Calculations on tetragonal LiGa6Al (space group P4/mmm) (at a pressure of 10 GPa) with MS2 yield a volume of 14.8 Å³/atom.
Calculations on CeAgAuGa2 (space group P4/nmm) with PBEsol yield a volume of 19.8 Å³/atom.
With r2SCAN, we obtain for tetragonal Cs2NaVClF5 (space group I4mm) a volume of 19.0 Å³/atom.
Calculations on trigonal MgLaFe2Sb2 (space group P-3m1) with r2SCAN (remark: doubtful) yield a volume of 21.7 Å³/atom.
With r2SCAN, we obtain for Cd3ZnSSe3 (space group P3m1) (+1.5% uniaxial strain along [1-100]) a volume of 26.6 Å³/atom.
With r2SCAN, we obtain for monoclinic SnGeSi4N8 (space group Pm) (ε_[100] = -1%, uniaxial) a volume of 11.6 Å³/atom.
Calculations on triclinic HfZrMo2O10 (space group P-1) with PBEsol yield a volume of 17.1 Å³/atom.
Calculations on tetragonal Pt12AlSi3 (space group P4/mmm) with HSE12 yield a volume of 14.5 Å³/atom.